Task: estimate the DFT-r2SCAN result for a film of crystalline Mo3Hf on a-HfSiO4, interfacial oxygen 4.5 nm⁻² (remark: a learned potential made the glass).
Answer: work function of the parted electrode 4.463 eV and unrelaxed work of separation 1.814 J/m²

Task: estimate the DFT-r2SCAN result for W3Ir on amorphous HfO2 (remark: a learned potential made the glass).
Answer: work function of the parted electrode 4.417 eV and unrelaxed work of separation 3.128 J/m²

Task: estimate the DFT-r2SCAN result for a film of crystalline beryllium on a-ZrO2 (remark: a learned potential made the glass).
Answer: work function of the parted electrode 4.784 eV and unrelaxed work of separation 2.165 J/m²

Task: estimate the DFT-r2SCAN result for largely disordered AuLu on amorphous ZrO2 with 2 O/nm² between them (remark: a learned potential made the glass).
Answer: work function of the parted electrode 3.493 eV and unrelaxed work of separation 4.168 J/m²

Task: estimate the DFT-r2SCAN result for a film of Ir3Tc on a-HfSiO4 (remark: a learned potential made the glass).
Answer: work function of the parted electrode 4.881 eV and unrelaxed work of separation 1.193 J/m²

Q: What does DFT-r2SCAN give for a film of titanium on a-Al2O3 (remark: a learned potential made the glass)?
A: The work function of the parted electrode is 3.601 eV and the unrelaxed work of separation is 3.920 J/m².

Q: What does DFT-r2SCAN give for a film of lanthanum on a-Al2O3 (remark: a learned potential made the glass)?
A: The work function of the parted electrode is 2.750 eV.

Task: estimate the DFT-r2SCAN result for a film of crystalline Ag3Ru on a-Al2O3, interfacial oxygen 2 nm⁻² (remark: a learned potential made the glass).
Answer: work function of the parted electrode 5.195 eV and unrelaxed work of separation 1.896 J/m²

Task: estimate the DFT-r2SCAN result for a film of crystalline Hf3Pd on a-ZrO2 (remark: a learned potential made the glass).
Answer: work function of the parted electrode 3.729 eV and unrelaxed work of separation 4.615 J/m²

Task: estimate the DFT-r2SCAN result for a film of crystalline WZrC2 on a-Al2O3 (remark: a learned potential made the glass).
Answer: work function of the parted electrode 3.404 eV and unrelaxed work of separation 1.471 J/m²

Task: estimate the DFT-r2SCAN result for a film of crystalline MoAlN2 on a-HfSiO4, interfacial oxygen 7 nm⁻² (remark: a learned potential made the glass).
Answer: work function of the parted electrode 5.594 eV

Task: estimate the DFT-r2SCAN result for crystalline Hf3TiN4 on amorphous HfO2 with 7 O/nm² between them (remark: a learned potential made the glass).
Answer: work function of the parted electrode 5.261 eV

Q: What does DFT-r2SCAN give for a film of crystalline Ti3HfC4 on a-HfO2, interfacial oxygen 2 nm⁻² (remark: a learned potential made the glass)?
A: The work function of the parted electrode is 4.833 eV and the unrelaxed work of separation is 4.045 J/m².

Task: estimate the DFT-r2SCAN result for a film of Ir3In on a-HfO2 (remark: a learned potential made the glass).
Answer: work function of the parted electrode 4.477 eV and unrelaxed work of separation 1.238 J/m²

Task: estimate the DFT-r2SCAN result for a film of Pt3Co on a-ZrO2 (remark: a learned potential made the glass).
Answer: work function of the parted electrode 5.208 eV and unrelaxed work of separation 1.786 J/m²

Task: estimate the DFT-r2SCAN result for a film of crystalline Ru3Ni on a-ZrO2, interfacial oxygen 7 nm⁻² (remark: a learned potential made the glass).
Answer: work function of the parted electrode 6.102 eV and unrelaxed work of separation 2.038 J/m²

Task: estimate the DFT-r2SCAN result for a film of crystalline CuRu on a-Al2O3, interfacial oxygen 7 nm⁻² (remark: a learned potential made the glass).
Answer: work function of the parted electrode 5.923 eV and unrelaxed work of separation 2.062 J/m²

Q: What does DFT-r2SCAN give for a film of Re3Pd on a-Al2O3 (remark: a learned potential made the glass)?
A: The work function of the parted electrode is 4.444 eV and the unrelaxed work of separation is 1.695 J/m².

Task: estimate the DFT-r2SCAN result for a film of crystalline NbZrN2 on a-HfO2, interfacial oxygen 7 nm⁻² (remark: a learned potential made the glass).
Answer: work function of the parted electrode 5.088 eV

Q: What does DFT-r2SCAN give for crystalline Hf3TaN4 on amorphous Al2O3 (remark: a learned potential made the glass)?
A: The work function of the parted electrode is 4.259 eV and the unrelaxed work of separation is 1.065 J/m².

Q: What does DFT-r2SCAN give for a film of Ti3Co on a-HfO2 (remark: a learned potential made the glass)?
A: The work function of the parted electrode is 3.591 eV and the unrelaxed work of separation is 3.718 J/m².

Q: What does DFT-r2SCAN give for NiSc on amorphous HfO2 (remark: a learned potential made the glass)?
A: The work function of the parted electrode is 3.106 eV and the unrelaxed work of separation is 3.586 J/m².

Q: What does DFT-r2SCAN give for a film of crystalline Nb3ZrN4 on a-Al2O3, interfacial oxygen 4.5 nm⁻² (remark: a learned potential made the glass)?
A: The work function of the parted electrode is 5.476 eV.

Q: What does DFT-r2SCAN give for a film of largely disordered Ir3Lu on a-ZrO2 (remark: a learned potential made the glass)?
A: The work function of the parted electrode is 3.544 eV and the unrelaxed work of separation is 4.163 J/m².

Q: What does DFT-r2SCAN give for a film of crystalline Hf3Mo on a-ZrO2, interfacial oxygen 7 nm⁻² (remark: a learned potential made the glass)?
A: The work function of the parted electrode is 3.804 eV and the unrelaxed work of separation is 3.420 J/m².

Task: estimate the DFT-r2SCAN result for a film of crystalline tungsten mononitride on a-ZrO2, interfacial oxygen 4.5 nm⁻² (remark: a learned potential made the glass).
Answer: work function of the parted electrode 5.916 eV

Q: What does DFT-r2SCAN give for crystalline Mo3Sc on amorphous Al2O3 with 4.5 O/nm² between them (remark: a learned potential made the glass)?
A: The work function of the parted electrode is 3.575 eV and the unrelaxed work of separation is 2.722 J/m².

Q: What does DFT-r2SCAN give for a film of SnTi on a-Al2O3 (remark: a learned potential made the glass)?
A: The work function of the parted electrode is 4.181 eV and the unrelaxed work of separation is 0.758 J/m².

Task: estimate the DFT-r2SCAN result for a film of largely disordered BeW on a-ZrO2, interfacial oxygen 2 nm⁻² (remark: a learned potential made the glass).
Answer: work function of the parted electrode 4.751 eV and unrelaxed work of separation 2.897 J/m²

Task: estimate the DFT-r2SCAN result for a film of crystalline HfNbC2 on a-Al2O3 (remark: a learned potential made the glass).
Answer: work function of the parted electrode 3.385 eV and unrelaxed work of separation 1.355 J/m²

Task: estimate the DFT-r2SCAN result for a film of crystalline Ir3Ta on a-ZrO2, interfacial oxygen 2 nm⁻² (remark: a learned potential made the glass).
Answer: work function of the parted electrode 5.518 eV and unrelaxed work of separation 3.392 J/m²

Q: What does DFT-r2SCAN give for a film of crystalline AgNi on a-HfO2, interfacial oxygen 4.5 nm⁻² (remark: a learned potential made the glass)?
A: The work function of the parted electrode is 5.555 eV and the unrelaxed work of separation is 2.484 J/m².